First-principles data

Crystal	System	Method	Remark	Highest harmonic wavenumber of H [cm-1]	Bader charge of H [e]
one H substituting for O in amorphous InGaZnO<sub>4</sub>	q = +1, H–Zn = 1.65 and 1.71 Å, nearest O at 2.92 Å from H	r²SCAN	a learned potential made the glass; this method's wavenumbers just missed their lab check	1361	-0.40